At the DFT-HSE06 level, lanthanum- and hydrogen-doped tetragonal ZrO₂ (space group P42/nmc) with La on 3.12% of the cation sites and H on 1.56% of the anion sites (zero stress, one Zr₃₁LaO₆₃H special quasirandom structure (SQS)) (remark: not checked against measurements) shows a smallest pseudocubic lattice constant of 5.093 angstrom, a median of the three pseudocubic lattice parameters of 5.093 angstrom and a long-axis lattice parameter of the pseudocubic cell of 5.221 angstrom.
According to DFT (LDA), Ca-doped antipolar orthorhombic Pbca Hf₀.₅Zr₀.₅O₂ with 6.25% Ca on the cation sites and 3.12% charge-compensating O vacancies on the O sites (epitaxially strained to the (111) plane of the polar phase at +2% biaxial strain, in its own lowest-energy orientation, single Hf₁₅Zr₁₅Ca₂O₆₂ SQS) (remark: not checked against measurements) has a smallest pseudocubic lattice constant of 5.021 angstrom, a median of the three pseudocubic lattice parameters of 5.090 angstrom and a long-axis lattice parameter of the pseudocubic cell of 5.246 angstrom.
At the DFT-PBEsol level, lanthanum- and hydrogen-doped tetragonal Hf₀.₅Zr₀.₅O₂ (space group P42/nmc) with La on 6.25% of the cation sites and H on 3.12% of the anion sites (zero stress, one Hf₁₅Zr₁₅La₂O₆₂H₂ special quasirandom structure (SQS)) (remark: not checked against measurements) shows a smallest pseudocubic lattice constant of 5.086 angstrom, a median of the three pseudocubic lattice parameters of 5.109 angstrom and a long-axis lattice parameter of the pseudocubic cell of 5.190 angstrom.
At the DFT-PBEsol level, Sr-doped antipolar orthorhombic Pbca ZrO₂ with 6.25% Sr on the cation sites and 3.12% charge-compensating O vacancies on the O sites (epitaxially strained to the (001) plane of the polar phase at +2% biaxial strain, in its own lowest-energy orientation, single Zr₃₀Sr₂O₆₂ SQS) (remark: not checked against measurements) shows a smallest pseudocubic lattice constant of 4.989 angstrom, a median of the three pseudocubic lattice parameters of 5.158 angstrom and a long-axis lattice parameter of the pseudocubic cell of 5.384 angstrom.
According to DFT-PBEsol, Ge-doped orthorhombic Pbcn Hf₀.₇₅Zr₀.₂₅O₂ with 6.25% of cation sites doped (zero stress, one Hf₂₃Zr₇Ge₂O₆₄ special quasirandom structure (SQS)) (remark: not checked against measurements) has a smallest pseudocubic lattice constant of 4.904 angstrom, a median of the three pseudocubic lattice parameters of 5.162 angstrom and a long-axis lattice parameter of the pseudocubic cell of 5.653 angstrom.
At the r²SCAN+rVV10 level, Eu-doped antipolar orthorhombic Pbca Hf₀.₅Zr₀.₅O₂ with 12.5% Eu on the cation sites and 3.12% charge-compensating O vacancies on the O sites (zero stress, one Hf₁₄Zr₁₄Eu₄O₆₂ special quasirandom structure (SQS)) (remark: not checked against measurements) shows a smallest pseudocubic lattice constant of 5.075 angstrom, a median of the three pseudocubic lattice parameters of 5.139 angstrom and a long-axis lattice parameter of the pseudocubic cell of 5.271 angstrom.
According to DFT-PBEsol, tetragonal (P42/nmc) HfO2 with Mg on 3.12% of the cation sites and Nb on 6.25% of the cation sites (stress-free, one quasi-random Hf29Nb2MgO64 cell) (remark: not checked against measurements) has a smallest pseudocubic lattice constant of 5.039 angstrom, a median of the three pseudocubic lattice parameters of 5.042 angstrom and a long-axis lattice parameter of the pseudocubic cell of 5.177 angstrom.
At the r²SCAN+rVV10 level, Ce-doped antipolar orthorhombic Pbca Hf₀.₅Zr₀.₅O₂ with 12.5% of the cation sites occupied by Ce (epitaxially strained to the (111) plane of the polar phase at -2% biaxial strain, in its own lowest-energy orientation, single Hf₁₄Zr₁₄Ce₄O₆₄ SQS) (remark: not checked against measurements) shows a smallest pseudocubic lattice constant of 5.046 angstrom, a median of the three pseudocubic lattice parameters of 5.094 angstrom and a long-axis lattice parameter of the pseudocubic cell of 5.235 angstrom.
According to DFT-r2SCAN, antipolar orthorhombic (Pbca) Hf0.5Zr0.5O2 with Ga on 12.5% of the cation sites and compensating vacancies on 3.12% of the O sites (clamped to the polar phase's (001) plane at -2% biaxial strain, in its own lowest orientation, one quasi-random Hf14Zr14Ga4O62 cell) (remark: not checked against measurements) has a smallest pseudocubic lattice constant of 4.926 angstrom, a median of the three pseudocubic lattice parameters of 5.166 angstrom and a long-axis lattice parameter of the pseudocubic cell of 5.207 angstrom.
According to r²SCAN+rVV10, Gd-doped antipolar orthorhombic Pbca Hf₀.₂₅Zr₀.₇₅O₂ with 6.25% Gd on the cation sites and 1.56% charge-compensating O vacancies on the O sites (zero stress, one Zr₂₃Hf₇Gd₂O₆₃ special quasirandom structure (SQS)) (remark: not checked against measurements) has a smallest pseudocubic lattice constant of 5.042 angstrom, a median of the three pseudocubic lattice parameters of 5.107 angstrom and a long-axis lattice parameter of the pseudocubic cell of 5.268 angstrom.
According to DFT-r2SCAN, tetragonal (P42/nmc) Hf0.5Zr0.5O2 with Mg on 6.25% of the cation sites and Ta on 12.5% of the cation sites (stress-free, one quasi-random Hf13Zr13Ta4Mg2O64 cell) (remark: not checked against measurements; the tetragonal cell is distorted, and is tetragonal only on average) has a smallest pseudocubic lattice constant of 5.052 angstrom, a median of the three pseudocubic lattice parameters of 5.068 angstrom and a long-axis lattice parameter of the pseudocubic cell of 5.210 angstrom.
According to DFT-PBEsol, Al/P co-doped orthorhombic Pbcn HfO₂ with 3.12% Al and 3.12% P on the cation sites (zero stress, one Hf₃₀AlPO₆₄ special quasirandom structure (SQS)) (remark: not checked against measurements) has a smallest pseudocubic lattice constant of 4.876 angstrom, a median of the three pseudocubic lattice parameters of 5.146 angstrom and a long-axis lattice parameter of the pseudocubic cell of 5.647 angstrom.
According to DFT-r2SCAN, La/Ta co-doped orthorhombic Pbcn HfO₂ with 6.25% La and 6.25% Ta on the cation sites (epitaxially strained to the (001) plane of the polar phase at -2% biaxial strain, in its own lowest-energy orientation, single Hf₂₈La₂Ta₂O₆₄ SQS) (remark: not checked against measurements) has a smallest pseudocubic lattice constant of 4.968 angstrom, a median of the three pseudocubic lattice parameters of 5.168 angstrom and a long-axis lattice parameter of the pseudocubic cell of 5.747 angstrom.
According to r²SCAN+rVV10, antipolar orthorhombic (Pbca) Hf₀.₅Zr₀.₅O₂ co-doped with 3.12 cat.% Ge and 3.12 cat.% Ti (zero stress, one Hf₁₅Zr₁₅GeTiO₆₄ special quasirandom structure (SQS)) (remark: not checked against measurements) has a smallest pseudocubic lattice constant of 4.998 angstrom, a median of the three pseudocubic lattice parameters of 5.051 angstrom and a long-axis lattice parameter of the pseudocubic cell of 5.215 angstrom.
According to DFT-PBEsol, monoclinic P21/c HfO₂ co-doped with Sr (3.12%) and Nb (6.25%) on the cation sublattice (zero stress, one Hf₂₉Nb₂SrO₆₄ special quasirandom structure (SQS)) (remark: not checked against measurements) has a smallest pseudocubic lattice constant of 5.104 angstrom, a median of the three pseudocubic lattice parameters of 5.186 angstrom and a long-axis lattice parameter of the pseudocubic cell of 5.273 angstrom.
According to DFT (LDA), P42/nmc-phase ZrO₂ whose cation sites are 18.8% Ho and whose O sites are 4.69% vacant, the vacancies compensating the dopant (zero stress, one Zr₂₆Ho₆O₆₁ special quasirandom structure (SQS)) (remark: not checked against measurements; nearer to cubic than to tetragonal) has a smallest pseudocubic lattice constant of 5.081 angstrom, a median of the three pseudocubic lattice parameters of 5.085 angstrom and a long-axis lattice parameter of the pseudocubic cell of 5.085 angstrom.
At the DFT (LDA) level, non-polar orthorhombic (Pbcn) HfO2 with Ca on 3.12% of the cation sites and Nb on 6.25% of the cation sites (stress-free, one quasi-random Hf29Nb2CaO64 cell) (remark: not checked against measurements) shows a smallest pseudocubic lattice constant of 4.883 angstrom, a median of the three pseudocubic lattice parameters of 5.146 angstrom and a long-axis lattice parameter of the pseudocubic cell of 5.647 angstrom.
According to DFT-r2SCAN, Ti-doped antipolar orthorhombic Pbca Hf₀.₅Zr₀.₅O₂ with 12.5% of the cation sites occupied by Ti (epitaxially strained to the (111) plane of the polar phase at 0% biaxial strain, in its own lowest-energy orientation, single Hf₁₄Zr₁₄Ti₄O₆₄ SQS) (remark: not checked against measurements) has a smallest pseudocubic lattice constant of 4.991 angstrom, a median of the three pseudocubic lattice parameters of 5.052 angstrom and a long-axis lattice parameter of the pseudocubic cell of 5.235 angstrom.
At the r²SCAN+rVV10 level, tetragonal (P42/nmc) ZrO2 with N on 3.12% of the anion sites and Cl on 3.12% of the anion sites (stress-free, Zr32O60N2Cl2 cell) (remark: not checked against measurements; the tetragonal cell is distorted, and is tetragonal only on average) shows a smallest pseudocubic lattice constant of 5.127 angstrom, a median of the three pseudocubic lattice parameters of 5.140 angstrom and a long-axis lattice parameter of the pseudocubic cell of 5.275 angstrom.
At the DFT-PBEsol level, Ti-doped polar orthorhombic HfO₂ (Pca2₁) with Ti on 12.5% of cation sites (epitaxially strained to the (111) plane of the polar phase at +2% biaxial strain, in its own lowest-energy orientation, single Hf₂₈Ti₄O₆₄ SQS) (remark: not checked against measurements) shows a smallest pseudocubic lattice constant of 5.007 angstrom, a median of the three pseudocubic lattice parameters of 5.045 angstrom and a long-axis lattice parameter of the pseudocubic cell of 5.287 angstrom.
At the DFT-r2SCAN level, Ba-doped antipolar orthorhombic Pbca Hf₀.₅Zr₀.₅O₂ with 3.12% Ba on the cation sites and 1.56% charge-compensating O vacancies on the O sites (epitaxially strained to the (111) plane of the polar phase at -3% biaxial strain, in its own lowest-energy orientation, single Zr₁₆Hf₁₅BaO₆₃ SQS) (remark: not checked against measurements) shows a smallest pseudocubic lattice constant of 4.985 angstrom, a median of the three pseudocubic lattice parameters of 5.068 angstrom and a long-axis lattice parameter of the pseudocubic cell of 5.214 angstrom.
According to DFT-PBEsol, monoclinic (P21/c) Hf₀.₅Zr₀.₅O₂ with Se on 1.56% of the anion sites (zero stress, one Hf₁₆Zr₁₆O₆₃Se special quasirandom structure (SQS)) (remark: not checked against measurements) has a smallest pseudocubic lattice constant of 5.123 angstrom, a median of the three pseudocubic lattice parameters of 5.235 angstrom and a long-axis lattice parameter of the pseudocubic cell of 5.255 angstrom.
At the DFT-PBEsol level, non-polar orthorhombic (Pbcn) HfO2 with Mg on 6.25% of the cation sites and W on 6.25% of the cation sites (stress-free, one quasi-random Hf28Mg2W2O64 cell) (remark: not checked against measurements) shows a smallest pseudocubic lattice constant of 4.879 angstrom, a median of the three pseudocubic lattice parameters of 5.187 angstrom and a long-axis lattice parameter of the pseudocubic cell of 5.710 angstrom.
According to DFT-r2SCAN, antipolar orthorhombic (Pbca) HfO₂ co-doped with 3.12 cat.% Si and 3.12 cat.% Ti (zero stress, one Hf₃₀SiTiO₆₄ special quasirandom structure (SQS)) (remark: not checked against measurements) has a smallest pseudocubic lattice constant of 4.987 angstrom, a median of the three pseudocubic lattice parameters of 5.054 angstrom and a long-axis lattice parameter of the pseudocubic cell of 5.203 angstrom.
According to DFT-r2SCAN, antipolar orthorhombic (Pbca) Hf0.5Zr0.5O2 with uncompensated vacancies on 1.56% of the O sites (clamped to the polar phase's (111) plane at -2% biaxial strain, in its own lowest orientation, one quasi-random Hf16Zr16O63 cell) (remark: not checked against measurements) has a smallest pseudocubic lattice constant of 4.997 angstrom, a median of the three pseudocubic lattice parameters of 5.037 angstrom and a long-axis lattice parameter of the pseudocubic cell of 5.212 angstrom.
According to DFT-HSE06, lanthanum- and hydrogen-doped tetragonal HfO₂ (space group P42/nmc) with La on 6.25% of the cation sites and H on 3.12% of the anion sites (zero stress, one Hf₃₀La₂O₆₂H₂ special quasirandom structure (SQS)) (remark: not checked against measurements; the tetragonal cell is distorted, and is tetragonal only on average) has a smallest pseudocubic lattice constant of 5.108 angstrom, a median of the three pseudocubic lattice parameters of 5.144 angstrom and a long-axis lattice parameter of the pseudocubic cell of 5.161 angstrom.
According to DFT (LDA), monoclinic (P21/c) HfO2 with Sn on 6.25% of the cation sites (clamped to the polar phase's (001) plane at 0% biaxial strain, in its own lowest orientation, one quasi-random Hf30Sn2O64 cell) (remark: not checked against measurements) has a smallest pseudocubic lattice constant of 4.977 angstrom, a median of the three pseudocubic lattice parameters of 5.186 angstrom and a long-axis lattice parameter of the pseudocubic cell of 5.207 angstrom.
At the DFT-PBEsol level, monoclinic P21/c HfO₂ co-doped with Al (9.38%) and P (9.38%) on the cation sublattice (zero stress, one Hf₂₆Al₃P₃O₆₄ special quasirandom structure (SQS)) (remark: not checked against measurements) shows a smallest pseudocubic lattice constant of 5.057 angstrom, a median of the three pseudocubic lattice parameters of 5.158 angstrom and a long-axis lattice parameter of the pseudocubic cell of 5.323 angstrom.
At the DFT (LDA) level, antipolar orthorhombic (Pbca) ZrO₂ co-doped with 3.12 cat.% Ba and 3.12 cat.% W (zero stress, one Zr₃₀BaWO₆₄ special quasirandom structure (SQS)) (remark: not checked against measurements) shows a smallest pseudocubic lattice constant of 5.005 angstrom, a median of the three pseudocubic lattice parameters of 5.048 angstrom and a long-axis lattice parameter of the pseudocubic cell of 5.224 angstrom.
At the DFT-PBEsol level, Pca2₁ Hf₀.₅Zr₀.₅O₂ with 3.12% Zn on cation sites, compensated by vacancies on 1.56% of O sites (epitaxially strained to the (001) plane of the polar phase at +2% biaxial strain, in its own lowest-energy orientation, single Zr₁₆Hf₁₅ZnO₆₃ SQS) (remark: not checked against measurements) shows a smallest pseudocubic lattice constant of 4.976 angstrom, a median of the three pseudocubic lattice parameters of 5.133 angstrom and a long-axis lattice parameter of the pseudocubic cell of 5.341 angstrom.
At the DFT (LDA) level, P21/c monoclinic Hf₀.₅Zr₀.₅O₂ with cation-site Y (3.12%) and anion-site F (1.56%) (zero stress, one Zr₁₆Hf₁₅YO₆₃F special quasirandom structure (SQS)) (remark: not checked against measurements) shows a smallest pseudocubic lattice constant of 5.081 angstrom, a median of the three pseudocubic lattice parameters of 5.166 angstrom and a long-axis lattice parameter of the pseudocubic cell of 5.240 angstrom.
According to r²SCAN+rVV10, Sn-doped polar orthorhombic Hf₀.₅Zr₀.₅O₂ (Pca2₁) with Sn on 6.25% of cation sites (epitaxially strained to the (001) plane of the polar phase at 0% biaxial strain, in its own lowest-energy orientation, single Hf₁₅Zr₁₅Sn₂O₆₄ SQS) (remark: not checked against measurements) has a smallest pseudocubic lattice constant of 5.036 angstrom, a median of the three pseudocubic lattice parameters of 5.065 angstrom and a long-axis lattice parameter of the pseudocubic cell of 5.255 angstrom.